Computed values

| formula | symmetry | case | functional | remark | result |
|---|---|---|---|---|---|
| magnesia | - | Rh incorporated on the Mg sublattice, spin state with total moment 0 μB for defect charge +1 and 1 μB for defect charge 0 | HSE06 hybrid DFT | such energies were too low in their lab check | classical (Franck-Condon) emission energy for radiative electron capture at charge +1 1.13 eV; vertical optical transition energy for electron ionization at q = 0 4.39 eV; vertical emission energy for radiative capture of a hole by the defect in charge state 0 2.15 eV; E_opt (vertical), hole photoionization to the valence band from charge +1 5.41 eV |
| anatase-phase TiO2 (space group I41/amd) with 3.12% of the Ti atoms replaced by Ta (9.1×10²⁰ cm⁻³) | - | periodic doping, neutral charge state, lattice vectors held at pristine r2SCAN values, -42m symmetry at the dopant | r2SCAN meta-GGA | not checked against measurements | average first-shell distance around tantalum 1.970 Å; distance from Ta to its closest neighboring atom 1.950 Å; d_max(Ta–NN) 2.011 Å; magnitude of the Ta off-centring from the lattice site 0.00 Å; mean NN distance dNN of the replaced atom (undoped host) 1.951 Å |
| clean Si(001)-2×1 apart from a top layer of Ge | - | reaction CH2* → CH* + H* (decomposition of an adsorbed fragment; the group's H moves to a surface Ge atom that is two bonds from its site) bridging the two atoms of one dimer (Ge and Ge), cell area 2.36 nm² | HSE06-D3(BJ)//r²SCAN+rVV10 | not checked against measurements | energy of reaction 1.35 eV; reaction energy (to the product, at the best site found) 1.20 eV |
| Ge(110):H with one H on every top-layer Ge atom, after uptake of 0.7 HCl per nm² | - | reaction HCl(g) → HCl(surface, split or whole), 1.36 nm² supercell | (RPA+rSE)@PBEsol//r²SCAN+rVV10 | r2SCAN+rVV10 missed its lab check on metals; a rebuilt layer, which a real surface needn't reach | cumulative average reaction energy up to this coverage, starting from zero -0.21 eV |
| clean Si(100)-p(2×2) with buckled dimers | - | Si atom (bonded to 2 H and 2 N, and to Si of the surface) of intact adsorbed SiH2(NEt2)2, surface coverage 0.42 nm⁻² | r²SCAN ΔSCF on r²SCAN+rVV10 geometries | its lab check passed, but had no case like this; partly dissociated, with a bond stretched by over 18%; at best metastable, as a reacted form is lower | Si 2p3/2 core-level binding energy (CLBE, from the surface's pre-adsorption vacuum level, aligned to one measured peak) 105.39 eV; Si 2p3/2 BE shift from the substrate signal 1.15 eV; Si 2p3/2 initial-state shift vs. the substrate line 0.65 eV; final-state (screening) contribution to the Si 2p3/2 binding energy shift from the substrate line 0.50 eV |
| zinc(II) oxide | - | Ga incorporated on the Zn sublattice next to Cu incorporated on the Zn sublattice, lowest-energy structure taken separately for each charge | HSE06 hybrid DFT | not checked against measurements | thermodynamic transition level ε(+1/0) relative to the valence band maximum at a hydrostatic volumetric strain of -1.5% 2.335 eV; thermodynamic transition level ε(+1/0) relative to the valence band maximum at a hydrostatic volumetric strain of +1.5% 2.320 eV; (+1/0) charge transition level above the VBM at -2% biaxial strain in the (001) plane 2.223 eV; (+1/0) charge transition level above the VBM at +2% biaxial strain in the (001) plane 2.402 eV; (+1/0) charge transition level above the VBM at -1% strain under uniaxial stress along [100], most favorable defect orientation 2.303 eV; (+1/0) charge transition level above the VBM at +1% strain under uniaxial stress along [100], most favorable defect orientation 2.331 eV |
| breaking of the Y-O bond in a cluster model of Y2O3, YF2(H2O)-OY(OH)2(H2O), by aqueous H2O2 along a pathway that preserves the latter's O-O bond | - | 3 extra explicit H2O, [etchant] = 1 M, incoming ligand coordinates to the metal first | PBE0-D3(BJ)/SMD//B3LYP-D4 | this method missed its lab check; the change with temperature is unreliable; the metal has fewer neighbors than in many solids, so may react far more easily than its film; the metal may hold too few waters; ωB97M-V's barriers on metals are below measured ones; forms with a further bridge, which can be much lower, were left out | lg(k/s⁻¹) per bond from Eyring theory at 80 °C and c(etchant) = 1 mol/L 7.2 |
| Cl on N's site beside Cl on N's site in free-standing monolayer h-BN | - | - | dielectric-dependent range-separated hybrid r²SCAN | a charge is only barely stable | stable charge state at midgap Fermi level 0.00 e; highest thermodynamically stable charge state 2 e; lowest thermodynamically stable charge state -2 e |
| a-InZnO (In:Zn = 5:1) | - | In atom (bonded to 4 O; 2.97 Å from the defect) at an O vacancy (charge +2; the missing O was bonded to 3 In; nearest metals In at 1.9 Å, In at 2.1 Å, In at 3.0 Å, In at 3.6 Å and In at 3.7 Å) | r2SCAN meta-GGA | such values missed their lab check, which had only other elements; a learned potential made the glass; includes a lasting rearrangement of the glass | ¹¹⁵In NQCC (C_Q) -184 MHz; asymmetry parameter of the nuclear quadrupole interaction 0.85 |
| reactant complex of the gas-phase abstraction Ti(N(CH3)2)2Cl2 + H → Ti(CH3NCH2)(N(CH3)2)Cl2 + H2 | - | multiplicity: doublet | ωB97M-V//ωB97X-D3(BJ) | not checked against measurements | 298 K enthalpy referenced to the isolated reactants 1.0 kJ/mol |
| cubic STO | Pm-3m | Ar interstitial, Δμi = 0 for all elements, relative to the elemental phases | HSE06 hybrid DFT | a lower state may be missing; not checked against measurements | formation energy (EF = Eg/2) 6.62 eV; most stable charge state with the Fermi level at midgap 2 e; formation energy in the +2 charge state with the Fermi level at the valence band maximum 3.29 eV |
| SiO2 on GaN(1-100) | - | O atom (bonded to 1 Si at 1.61 Å and 1 Ga at 1.78 Å with an angle of 140°; 2.9 Å from the defect's centre; 1.2 Å into the amorphous SiO2 from the interface) at an N vacancy (charge +1; 0.6 Å into the GaN from the interface) in a stack | r²SCAN ΔSCF on HSE06 geometries | atoms' shifts narrowly missed their lab check; one small model of the interface; atoms move off their sites | oxygen 1s binding energy minus its average over the interior of the amorphous SiO2 lacking the defect -0.71 eV |
| zinc sulphide | F-43m | As_S at the (111) intrinsic stacking fault, charge state -1 | HSE06 on r²SCAN geometries | not checked against measurements | dopant segregation energy at the site closest to the fault plane, taken from the side of the polar fault with the lower dopant energy, negative values meaning segregation is favored 0.021 eV; dopant segregation energy at the most favorable site near the fault, taken from the side of the polar fault with the lower dopant energy, negative values meaning segregation is favored 0.000 eV |
| interstitial Rh in amorphous SrTiO3 | - | Fermi energy at midgap | DD-PBE0 on r²SCAN geometries | not checked against measurements; a learned potential made the glass | energetically favored charge state 1 e |
| molybdenum monocarbide | P-6m2 | vacancy-mediated Cd diffusion, Mo-site species + V_Mo pair, chemical-potential range cut off by elemental precipitation or spontaneous vacancies, stability against other compounds not imposed | PBEsol on r²SCAN geometries | the same calculation in r2SCAN missed its lab check; diffusion in real samples may be far faster | diffusion activation energy at the equilibrium vacancy concentration under Mo-rich conditions 9.13 eV; diffusion activation energy at the equilibrium vacancy concentration under C-rich conditions 8.67 eV |
| bilayer of H-WSTe (Te-W-S from the bottom) on H-WSTe (S-W-Te from the bottom) in AbA BaB stacking | - | stacking order: bottom → top, anions: uppercase | optB86b-vdW | not checked against measurements | calculated E_gap 1.0 eV |
| pristine tungsten (211) surface | - | recoil ejection of W from the surface, primary knock-on atom: outermost W with 8 W–W bonds to the surface, 10.59 eV along the outward normal, 0.98 nm² simulation cell, 0 K, one trajectory | r²SCAN molecular dynamics | - | local magnetic moment in the atomic spheres of the W at 16.35 fs 0.40 μ_B; local magnetic moment in the atomic spheres of the W at 35.12 fs 1.98 μ_B; local magnetic moment in the atomic spheres of the W at 53.43 fs 3.16 μ_B; local magnetic moment in the atomic spheres of the W at 79.5 fs 3.82 μ_B; local magnetic moment in the atomic spheres of the W at 111.63 fs 4.18 μ_B; local magnetic moment in the atomic spheres of the W at 147.63 fs 4.35 μ_B |
| a-InZnO (In:Zn = 2:1) | - | O atom (bonded to 2 In and 2 Zn; 2.62 Å from the defect) at interstitial H (charge -1; as H on metal; nearest metals Zn at 1.9 Å, In at 2.0 Å, Zn at 2.1 Å, Zn at 2.8 Å and In at 3.3 Å) | r2SCAN meta-GGA | not checked against measurements; a learned potential made the glass; usually not the lowest form at this charge; without the cell's charged background, about 0.2 eV higher per unit of positive charge; with the core hole its sign may differ | initial-state O 1s core-level binding energy shift relative to the O average in the defect-free film 0.09 eV; initial-state contribution to the O 1s binding energy shift, referenced to the same atom with no defect present -0.37 eV |
| 4H-silicon carbide | - | vanadium incorporated on the Si sublattice next to Mg incorporated on the Si sublattice, 4H, q = +1, Cs symmetry | HSE06 at r²SCAN's lattice | - | mean Mg–C distance (defect Mg to 4 C neighbours) 2.120 Å |
| zinc-blende GaAs | F-43m | F on As's site, net spin 1 μB at charge +1 and 0 μB at charge 0 | r2SCAN meta-GGA | one charge is never the lowest (negative U); it has rearranged away from the named sites; from an extrapolated curve; such values missed their lab check | Franck–Condon shift dFC in charge state +1, from the geometry of charge state 0 0.62 eV |
| one Au adatom at the triangular-microfaceted B step of the Mg(0001) surface | - | - | transition-state theory on r²SCAN+rVV10 | this method missed its lab check on barriers; the adatom is metastable, as it's lower once it enters or rearranges the surface | hop-over (roll-over) step-descent rate per path at 25 °C 830000 s⁻¹; hop-over (roll-over) step-descent rate per path at 100 °C 1.5e+07 s⁻¹; hop-over (roll-over) step-descent rate per path at 250 °C 4.2e+08 s⁻¹; hop-over (roll-over) step-descent rate per path at 400 °C 2.6e+09 s⁻¹ |
| dissociation of adsorbed Al(CH3)3 into adsorbed Al(CH3)2 and CH3 on the Al/Ni-terminated NiAl(110) surface bearing 1.2 N,N'-diisopropylacetamidinate (iPr-amd) per nm² | - | 1.64 nm² cell, iPr-amd: N,N'-diisopropylacetamidinate | harmonic transition-state theory on rev-vdW-DF2 | this method missed its lab check on clean surfaces' barriers; the saddle has no imaginary mode on a rigid slab | common logarithm of the rate constant of the back reaction in s⁻¹ per site, at 300 °C and unit coverages 8.3 |
| pristine Mo(110) slab | - | band of the scissor of CH2 bonded to C and two Mo (one mode per cell) at the reacting site after the step Et* → CH2=CH2* + H* (earlier: Et is adsorbed alone), 1.1 nm² surface cell | rev-vdW-DF2 | such values missed their lab check in r2SCAN+rVV10; the product may have lower forms | vibrational frequency in the harmonic approximation 1354 1/cm |
| oxygen-vacancy–fluorine complex near the interface of a-Al2O3-capped β-Ga2O3(-201) | - | at a depth of 1.4 Å in amorphous Al2O3 from interface 1 | HSE06 hybrid DFT | one site in one model; not checked against measurements | dissociation energy for release of a free F atom, defect charge q = +1 in both initial and final states 7.47 eV; binding energy (positive if bound) relative to a free F atom (Fermi level at the CBM of β-Ga2O3) 6.78 eV |